HSE06 run on Ir2Co3PtAl2 in Pmmm, +1% biaxial strain in the (001) plane, other dimensions held finished: calculated bandgap energy = 0.00 eV
WC run on TiMn2S4 in Cm, ε_biax = +0.8% in the (001) plane finished: calculated bandgap energy = 0.00 eV
HSE06 run on AuCoY2O6 in R-3 (remark: doubtful) finished: calculated bandgap energy = 1.66 eV
HSE06 run on HfTi2Ni4Sb4 in Ama2, on the lattice of HfTi2Pt4Sb4 finished: calculated bandgap energy = 0.74 eV
rev-vdW-DF2 run on Re2Mo2SSe7 in Cm, +1.6% strain along the [001] axis, no transverse cell relaxation finished: calculated bandgap energy = 0.00 eV
RS-DDH run on Cs2InSb in P21/m, +1% uniaxial strain along [010] finished: calculated bandgap energy = 0.94 eV
HSE12 run on La4Cd4SiGe3 in C2 finished: calculated bandgap energy = 0.00 eV
HSE06 run on Cr3HfCN3 in P4/mmm finished: calculated bandgap energy = 0.00 eV
HSE06 run on Zn2Mg2Sr in I4/mmm finished: calculated bandgap energy = 0.00 eV
PBEsol run on AlNbN in P4/nmm finished: calculated bandgap energy = 0.00 eV
HSE06 run on InB4N3P2 in R3m finished: calculated bandgap energy = 0.00 eV
HSE06+D3(BJ) run on C12H10Cl2HgN2O4 in P-1, under 1.5 GPa pressure finished: calculated bandgap energy = 3.19 eV
r2SCAN run on Sn3Si6C in Imm2, ε_biax = -0.5% in the (001) plane finished: calculated bandgap energy = 0.00 eV
HSE06 run on SnSr2O2S2 in C2/m finished: calculated bandgap energy = 3.46 eV
HSE06 run on SnPdNiSr in P-6m2 finished: calculated bandgap energy = 0.00 eV
HSE06 run on SnPtSr in P2_13 finished: calculated bandgap energy = 0.00 eV
HSE06 run on Bi2NiRuTi2 in I-42d, fixed Ti2RuNiSb2 cell finished: calculated bandgap energy = 0.67 eV
HSE06 run on AlCoSc2 in P4/mmm, fixed Sc2CoIn cell finished: calculated bandgap energy = 0.00 eV
LDA run on W3MoSSe7 in Cm finished: calculated bandgap energy = 0.92 eV
evGW@r2SCAN run on BaCu2TiS4 in I222, at 1.5 GPa finished: calculated bandgap energy = 2.15 eV
r2SCAN+rVV10 run on YNb2Ru3 in P4/mmm finished: calculated bandgap energy = 0.00 eV
r2SCAN run on chalcopyrite ZnSiAs2 in I-42d, +1.2% uniaxial strain along [001] finished: calculated bandgap energy = 1.49 eV [measured: unstrained ZnSiAs2 (chalcopyrite, I-42d): band gap = 1.7 eV (298 K)]
PBEsol run on SnRu3Cr2 in P4/mmm, fixed Cr2Ru3Al cell finished: calculated bandgap energy = 0.00 eV
HSE12 run on AgLiC2 in P-6m2, ε_biax = +3% in the (0001) plane finished: calculated bandgap energy = 2.99 eV
r2SCAN+D4 run on C4H12Al2B12Cl12 in P2_1/c, under 1 GPa pressure finished: calculated bandgap energy = 3.50 eV
PBEsol run on Co4IrNiAl2 in Cmmm finished: calculated bandgap energy = 0.00 eV
rSCAN run on Nb3HfSi2C6 in P3m1 finished: calculated bandgap energy = 0.00 eV
r2SCAN run on Ag2MnMgCs2S4 in C222 finished: calculated bandgap energy = 2.10 eV
r2SCAN run on Pt7Ge3Si in P-6m2, fixed Ni7Ge3Si cell finished: calculated bandgap energy = 0.00 eV
HSE06 run on ScC2 in C2/c finished: calculated bandgap energy = 0.00 eV
r2SCAN run on ZnIr4Sc3 in R-3m finished: calculated bandgap energy = 0.00 eV
r2SCAN run on SnPb4Se2Te3 in R3m finished: calculated bandgap energy = 0.61 eV